niobium oxide diiodide (C2, monoclinic) by r2SCAN+rVV10 → softest optical mode frequency at q = 0 (negative if unstable) 54.61 cm⁻¹
silicon-XII, +1% (0001) biaxial strain by PET-MAD-S 1.6 (machine-learned potential) → softest optical mode frequency at q = 0 (negative if unstable) 147.1 cm⁻¹
Sr₂SbCl (P3m1, trigonal), constrained to the Ca₂SbCl lattice by PET-OMat-S (machine-learned potential) → softest optical mode frequency at q = 0 (negative if unstable) 87.54 cm⁻¹
cesium hexabromoselenate (Fm-3m, cubic), uniaxial [111] strain of -1.2% by DFT (PBEsol) → softest optical mode frequency at q = 0 (negative if unstable) 37.19 cm⁻¹, one-third of the trace of the high-frequency dielectric tensor 4.559, mean long-wavelength refractive index 2.135, linear birefringence (e-ray index minus o-ray index) 0.023
La₂FeAlO₆ (P4/mmm, tetragonal) by PET-OMat-S (machine-learned potential) → softest optical mode frequency at q = 0 (negative if unstable) 73.57 cm⁻¹
WZ aluminum arsenide by TPSS → softest optical mode frequency at q = 0 (negative if unstable) 70.26 cm⁻¹
InAlSb2 (I-42d) by PET-MAD-S 1.6+D3(BJ) (machine-learned potential) → softest optical mode frequency at q = 0 (negative if unstable) 45.28 cm⁻¹
In₅BP₂As₄ (P1, triclinic) by PET-OMAD-S+D3(BJ) (machine-learned potential) → softest optical mode frequency at q = 0 (negative if unstable) 35.43 cm⁻¹